{"formula": "dimolybdenum carbide", "sg": "Pbcn", "case": "oxygen trapped by the molybdenum vacancy, O coordinated by 5 Mo and 2 C, vacancy formation energy included, O from H2O releasing H2, removed Mo referenced to elemental Mo", "xc": "RPBE on rescaled r2SCAN geometries", "remark": "not checked against measurements; a lower form may have been missed", "E_sol (no ZPE) [eV]": 3.82, "solution energy including r2SCAN zero-point energy [eV]": 3.61}
{"formula": "α-cristobalite SiO2(101) slab with single (Q3) silanols at a coverage of 4.9 nm⁻²", "case": "O atom (in C4H10InO3; bonded to 2 O) of the adsorbed product of the step O-InEt2* + O3 → O-InEt(OOOEt)* (earlier: InEt3 binds at O-H and loses Et as C2H6), adsorbed at a surface density of 0.61 × 10¹⁴ per cm²", "xc": "HSE06 ΔSCF on r2SCAN+rVV10 geometries", "remark": "its lab check passed, but had no case like this; the product may have lower forms", "O 1s core-level binding energy (CLBE, from the surface's pre-adsorption vacuum level, aligned to one measured peak) [eV]": 540.41, "O 1s relative binding energy (substrate line set to zero) [eV]": 2.46}
{"formula": "thermal-mode ALD Mo on Mo(111) (precursor: MoO2Cl2, co-reactant: B2H6)", "case": "doses: 10 Pa for 2 s then 100 Pa for 10 s, with 5 s purges", "xc": "a mean-field microkinetic model on RPBE//rev-vdW-DF2 (worse than guessing on published processes)", "remark": "this model missed its lab check; a real surface may go on oxidising; saturation is unsure, as dense layers rebuild the surface; no growth of Mo, with solid MoB2 favoured; that may be false, as this functional puts deposition too far uphill", "net Mo growth per cycle at 100 °C [atoms/nm²]": 0.00}
{"formula": "monoclinic HfO2", "sg": "P21/c", "case": "Si on Hf's site next to Y on Hf's site, charge 0, spin 1/2, about C1 symmetry, nucleus: O with 3 Hf at 2.12 to 2.16 Å and 1 O at 2.13 Å, with the most spin", "xc": "r2SCAN on HSE06 geometries", "remark": "a lower, rearranged state exists", "quadrupolar coupling constant χ of oxygen-17 [MHz]": -6.64, "net spin within the atom's Voronoi cell [electrons]": 0.482}
{"formula": "rutile SnO2(110) fluorinated to a coverage of 9.3 F atoms/nm²", "case": "ligand transfer F* + Hhfac → hfac* + HF, which hands hfac to a top Sn atom (originally bonded to 5 O and 1 F), simulation cell with a 1.29 nm² cross-section parallel to the surface", "xc": "r2SCAN+rVV10", "remark": "not checked against measurements; sensitive to the slab's thickness", "reactant adsorption energy before reaction (negative means binding) [eV]": -0.70, "ΔE_rxn (separated reactants → adsorbed products, before desorption) [eV]": 0.00, "energy change of reaction at infinite separation of reactants and products, using the lowest-energy form of the surface found [eV]": 0.27}
{"formula": "F adsorbed on clean GaAs(110), coverage 1.5 nm⁻²", "case": "removal of one surface atom as GaF(g), simulation cell with a 1.35 nm² cross-section parallel to the surface", "xc": "HSE06//r2SCAN+rVV10", "remark": "not checked against measurements; a rebuilt layer, which a real surface needn't reach; an upper bound", "lowest removal energy found among the sites, with any ligands supplied by the surface [eV]": 2.24}
{"formula": "wurtzite gallium nitride", "case": "arsenic-for-nitrogen substitution complexed with a manganese-for-gallium substitution (As_N–Mn_Ga), charge -1, spin 5/2, about C3v symmetry, nucleus: Mn with 3 N at 2.05 Å and 1 As at 2.35 Å, part of the defect and with the most spin", "xc": "r2SCAN on HSE06 geometries", "remark": "not checked against measurements", "⁵⁵Mn quadrupole coupling constant C_Q [MHz]": 37.9}
{"formula": "gas-phase dissociation IrCp(CO)(NCMe) → IrCp(NCMe) + CO", "case": "NCMe: acetonitrile", "xc": "r2SCAN-D4//ωB97X-D3(BJ)", "remark": "not checked against measurements", "bond dissociation energy D_0 [eV]": 1.98}
{"formula": "hydroxylated (0001) slab of wurtzite ZnO (bridging OH: 5.6 nm⁻²)", "case": "surface Zn atom (bonded to 3 O, and to C of the adsorbate; 1.2 Å below the adsorbate-free surface's top heavy atom) beside intact adsorbed acetylacetone (enol), adsorbed at a surface density of 0.92 × 10¹⁴ per cm²", "xc": "r2SCAN+rVV10", "remark": "the slab has an unscreened polarization field; at best metastable, as a reacted form is lower; a bond of the surface opens", "distance from Zn to its nearest bonded O neighbour [Å]": 1.96, "largest bond length d(Zn–O) [Å]": 2.01, "zinc–carbon bond distance to the adsorbate [Å]": 2.13}
{"formula": "Si2N2O", "sg": "Cmc21", "case": "F on O's site next to O on N's site, charge +1, spin 1/2, about C1 symmetry, nucleus: Si with 2 N at 1.71 Å and 1 O at 1.86 Å, with the most spin", "xc": "PBEsol on HSE06 geometries", "remark": "this charge is never the stable one", "net spin within the atom's Voronoi cell [electrons]": 0.523}
{"formula": "pristine Au(111)", "case": "C atom (in CH3; bonded to 3 H, and to Au of the surface) of the adsorbed product of the step AlMe3 → AlMe2* + Me*, adsorbed at a surface density of 0.86 × 10¹⁴ per cm²", "xc": "r2SCAN ΔSCF on r2SCAN+rVV10 geometries", "remark": "not checked against measurements; the real surface's full reconstruction is left out; the product may have lower forms", "ΔBE(C 1s) vs. C bonded to 3 H and Al in AlMe3(g) (adsorbate-free surface work function added) [eV]": -1.47, "initial-state part of the C 1s shift (relative to C bonded to 3 H and Al in gaseous AlMe3, after adding the adsorbate-free surface's work function) [eV]": 1.91, "final-state (screening) part of the C 1s shift (relative to C bonded to 3 H and Al in gaseous AlMe3, after adding the adsorbate-free surface's work function) [eV]": -3.38}
{"formula": "Si(111)-(2×2) with adatoms and rest atoms, originally bare, with an adsorbed HCl density of 7.8 nm⁻²", "case": "simulation cell with a 1.53 nm² cross-section parallel to the surface", "xc": "HSE06//r2SCAN+rVV10", "remark": "a rebuilt layer, which a real surface needn't reach; r2SCAN+rVV10 missed its lab check on level shifts", "valence-band maximum (VBM) of the upper half-slab on the absolute vacuum scale [eV]": -6.14, "LUMO energy of the top half of the slab with respect to the vacuum level [eV]": -4.36}
{"formula": "free-standing slab model of the anatase (I41/amd) TiO2 (101) surface containing 6 cation layers", "case": "2×1 supercell, non-passivated, 2 Y_Ti and 1 V_O in each 39 Å² cell, dopants placed in the outermost cation layer", "xc": "PBEsol on r2SCAN+rVV10 geometries", "remark": "not checked against measurements", "solution energy (taking up bixbyite Y2O3 and giving off rutile TiO2) [eV per Y]": 0.733, "change in E_vac(dopant side) − E_vac(far side) due to doping [eV]": -1.22}
{"formula": "cuprite (cuprous oxide)", "case": "hydrogen interstitial (H_i), charge +1, Cs symmetry, local vibrational mode: the 5th highest of 6 found about its light atoms, mostly of atoms other than the defect's H, in a phonon gap", "xc": "r2SCAN meta-GGA", "remark": "its lab check passed, but had no case like this; the structure may be metastable in r2SCAN", "H→D isotope shift of the defect's harmonic vibrational frequency [1/cm]": -16.6, "H/D wavenumber ratio in the harmonic approximation on deuteration of the defect": 1.036, "Δω_harm (¹⁶O → ¹⁸O at an O site 0.98 Å from the defect H) [1/cm]": -17.9}
{"formula": "non-crystalline InGaZnO4 carrying 6.9 OH per nm² of surface", "case": "Co atom (in a molecule with no bond to the surface; bonded to 7 C) of intact adsorbed CoCp(CO)2, adsorbed at a surface density of 0.86 × 10¹⁴ per cm²", "xc": "PBEsol ΔSCF on r2SCAN+rVV10 geometries", "remark": "not checked against measurements; one small patch, and a learned potential made the glass; the surface is metastable, as it has a lower form; less sure for a transition metal in a compound", "core-level Co 2p3/2 binding-energy shift relative to Co bonded to 7 C in gaseous CoCp(CO)2 [eV]": -0.38}
{"formula": "amorphous In-Ga-Zn oxide (In:Ga:Zn = 3:1:1)", "case": "In atom (bonded to 3 O and 2 H; to 5 O without the defect; 1.85 Å from the defect) at an O vacancy holding two H (charge 0; as two H on metals; the missing O was bonded to 2 In and 1 Ga; nearest metals In at 1.8 Å, Ga at 2.0 Å, In at 2.9 Å, Zn at 3.1 Å and In at 3.3 Å)", "xc": "r2SCAN meta-GGA", "remark": "such values missed their lab check, which had only other elements; a learned potential made the glass; includes a lasting rearrangement of the glass", "¹¹⁵In quadrupolar coupling constant C_Q [MHz]": 375, "quadrupole asymmetry parameter η": 0.23}
{"formula": "amorphous gallium zinc oxide with an atomic Ga:Zn ratio of 1:1", "case": "O atom (bonded to 2 Ga and 1 Zn; 3.21 Å from the defect) at an O vacancy (charge +2; the missing O was bonded to 2 Ga and 1 Zn; nearest metals Ga at 2.7 Å, Ga at 3.2 Å, Ga at 3.3 Å, Zn at 3.4 Å and Ga at 3.5 Å)", "xc": "r2SCAN meta-GGA", "remark": "not checked against measurements; a learned potential made the glass; includes a lasting rearrangement of the glass; without the cell's charged background, about 0.2 eV higher per unit of positive charge; with the core hole its sign may differ", "O 1s XPS binding energy shift (initial-state approximation) referenced to the mean of all O sites in the defect-free film [eV]": -0.03, "O 1s BE shift (initial state only, same atom, defective minus pristine) [eV]": -0.10}
{"formula": "non-crystalline In–Ga–Zn oxide with [In]:[Ga]:[Zn] = 3:1:2", "case": "Zn atom (bonded to 4 O; 3.59 Å from the defect) at an O vacancy with one H 4.4 Å away (charge -1; as H on metal; the missing O was bonded to 3 In; the metals nearest to the vacant site are In at 1.5 Å, In at 2.2 Å, Ga at 2.5 Å, In at 2.7 Å and In at 3.5 Å)", "xc": "HSE06 on r2SCAN geometries", "remark": "such values missed their lab check; a learned potential made the glass; it may ionize in a larger cell; metals trap two of the electrons, and in HSE06 such forms are almost never as stable as charge +1; includes a lasting rearrangement of the glass", "C_Q (e²qQ/h) of ⁶⁷Zn [MHz]": 15.1}
{"formula": "CH3N(CH3)CH2C(CH3)O adsorbed on Al-terminated Ni2Al3(10-11)", "xc": "detailed balance with unit sticking on RPBE//rev-vdW-DF2", "remark": "the same calculation in rev-vdW-DF2 missed its lab check on binding energies", "log10 k_des (s⁻¹) at 200 °C": 2.8, "log10 k_des (s⁻¹) at 300 °C": 5.8, "log10 k_des (s⁻¹) at 400 °C": 7.9}
{"formula": "hafnium silicate", "sg": "I41/amd", "case": "copper-for-hafnium substitution (Cu_Hf), charge 0, spin 3/2, about Cs symmetry, nucleus: Cu with 6 O at 1.98 to 2.18 Å, part of the defect and with the most spin", "xc": "PBEsol on HSE06 geometries", "remark": "not checked against measurements; a lower, rearranged state exists; the ground state is unsure", "C_Q(⁶³Cu) [MHz]": 6.26}
{"formula": "non-crystalline In–Ga–Zn oxide with [In]:[Ga]:[Zn] = 1:1:2", "case": "Ga atom (neighbours O at 1.82, 1.83, 1.85 and 1.85 Å; nearest metal Zn at 2.99 Å), quenched sample no. 8, free of defects", "xc": "r2SCAN meta-GGA", "remark": "not checked against measurements; a learned potential made the glass", "Ga 1s XPS binding energy shift (initial-state approximation) referenced to the mean of all Ga sites in the defect-free film [eV]": -0.33}
{"formula": "bare Ru(0001) surface", "case": "band of the antisymmetric stretch of H bonded to B and Ru (the higher in wavenumber of 2 such; one mode per cell) at the reacting site after the step BH3 → BH2* + H*, cell covering 1.0 square nanometres", "xc": "rev-vdW-DF2", "remark": "such values missed their lab check in r2SCAN+rVV10; the product may have lower forms", "ν̃_harm [1/cm]": 1116}
{"formula": "amorphous indium gallium oxide with an atomic In:Ga ratio of 2:1", "case": "Ga atom (bonded to 5 O; 3.27 Å from the defect) at interstitial H (charge +1; as a hydroxyl; nearest metals In at 2.6 Å, In at 2.8 Å, In at 2.8 Å, Ga at 3.3 Å and In at 3.6 Å)", "xc": "r2SCAN meta-GGA", "remark": "such values missed their lab check; a learned potential made the glass", "⁷¹Ga quadrupolar coupling constant C_Q [MHz]": 21.3, "quadrupole asymmetry parameter η": 0.26}
{"formula": "β-gallium oxide", "sg": "C2/m", "case": "beryllium-for-gallium substitution complexed with a zirconium-for-gallium substitution (Be_Ga–Zr_Ga), most stable configuration of each charge state", "xc": "HSE06 hybrid DFT", "remark": "not checked against measurements", "Ω_rel for q = +1 with E_F at the valence-band maximum [Å3]": 1.7, "ΔV_rel (q = +1, E_F = E_C) [Å3]": 9.2}